Computed values

Y<sub>2</sub>MgSe<sub>4</sub>(100) surface (space group Fd-3m)
functional: DFT-r2SCAN
surface energy γ: 0.6 J/m^2

Nb<sub>4</sub>CoSi(310) surface (space group P4/mcc), no spin
functional: DFT-PBEsol
surface energy γ: 2.9 J/m^2

TbAgGa2 (space group Pnma), (210) surface
functional: DFT-r2SCAN
surface energy γ: 1.1 J/m^2

ordered Hg<sub>0.2</sub>Cd<sub>0.8</sub>S(11-26) surface (space group R3m)
functional: r2SCAN+rVV10
remark: perhaps lowered by a distortion
surface energy γ: 0.7 J/m^2

BeSiAsP(110) surface (space group I2<sub>1</sub>2<sub>1</sub>2<sub>1</sub>)
functional: DFT-r2SCAN
surface energy γ: 1.1 J/m^2

ScSbTe<sub>3</sub>(103) surface (space group Pnma)
functional: DFT-r2SCAN
surface energy γ: 0.1 J/m^2

rhombohedral perovskite BiAlO<sub>3</sub>(10-14) surface
functional: r2SCAN+rVV10
surface energy γ: 1.5 J/m^2

TaCo4Be3 (space group P4/mmm), (001) surface, no spin
functional: DFT-r2SCAN
surface energy γ: 2.9 J/m^2

Zr<sub>2</sub>NiAl<sub>3</sub>(02-21) surface (space group R-3m), no spin
functional: DFT-PBEsol
surface energy γ: 1.9 J/m^2

MgZrN<sub>2</sub>(100) surface (space group I4<sub>1</sub>/amd)
functional: DFT-r2SCAN
surface energy γ: 1.3 J/m^2

Ti<sub>5</sub>Fe<sub>3</sub>(104) surface (space group P4/mmm)
functional: DFT-r2SCAN
surface energy γ: 2.2 J/m^2

Sb<sub>2</sub>TeBr(0001) surface (space group R-3m)
functional: r2SCAN+rVV10
surface energy γ: 0.1 J/m^2

PbAlO(BO<sub>3</sub>) (space group Pnma), (100) facet
functional: DFT-r2SCAN
surface energy γ: 1.0 J/m^2

LaCoAs2 (space group P4/nmm), (201) surface
functional: DFT-r2SCAN
surface energy γ: 1.0 J/m^2

beta-SeO<sub>2</sub>(110) surface (space group Pmc2<sub>1</sub>)
functional: r2SCAN+rVV10
surface energy γ: 0.4 J/m^2

Zr<sub>3</sub>Ir(210) surface (space group I-42m)
functional: DFT-r2SCAN
surface energy γ: 1.8 J/m^2

Mg3BN3 (space group P63/mmc), (11-20) surface
functional: DFT-r2SCAN
surface energy γ: 1.2 J/m^2

BaCaPb(101) surface (space group Pnma)
functional: DFT-r2SCAN
surface energy γ: 0.6 J/m^2

NiAs-type CrSe(10-12) surface
functional: DFT-r2SCAN
surface energy γ: 0.6 J/m^2

chalcopyrite MgSiAs<sub>2</sub>(103) surface
functional: DFT-r2SCAN
surface energy γ: 0.9 J/m^2

LiZn<sub>2</sub>InSe<sub>4</sub>(001) surface (space group I-42m)
functional: r2SCAN+rVV10
surface energy γ: 0.7 J/m^2

HoCoAl<sub>2</sub>(130) surface (space group Cmcm), no spin
functional: DFT-r2SCAN
surface energy γ: 1.5 J/m^2

NaLiV2O6 (space group C2/c), (100) surface
functional: DFT-r2SCAN
surface energy γ: 0.5 J/m^2

columbite MnNb<sub>2</sub>O<sub>6</sub>(311) surface
functional: DFT-r2SCAN
surface energy γ: 1.0 J/m^2

γ-TiAl(110) surface
functional: DFT-r2SCAN
surface energy γ: 1.7 J/m^2

Mn<sub>3</sub>Al<sub>5</sub>(112) surface (space group I4/mmm)
functional: DFT-r2SCAN
surface energy γ: 1.5 J/m^2

Pd<sub>2</sub>SeI<sub>2</sub>(103) surface (space group I4<sub>1</sub>/amd)
functional: r2SCAN+rVV10
surface energy γ: 0.4 J/m^2

Fe<sub>2</sub>Ir(103) surface (space group I4/mmm)
functional: DFT-r2SCAN
surface energy γ: 2.5 J/m^2

NiNb<sub>3</sub>S<sub>6</sub>(0001) surface (space group P6<sub>3</sub>22)
functional: r2SCAN+rVV10
surface energy γ: 0.8 J/m^2

Ti<sub>2</sub>Ni<sub>3</sub>Zn(10-13) surface (space group P-3m1)
functional: DFT-r2SCAN
surface energy γ: 2.0 J/m^2

KGa<sub>3</sub>(101) surface (space group I-4m2)
functional: DFT-r2SCAN
remark: may be polar
surface energy γ: 0.5 J/m^2

SrAg<sub>3</sub>Sb<sub>2</sub>(01-12) surface (space group P-3m1)
functional: DFT-r2SCAN
surface energy γ: 0.5 J/m^2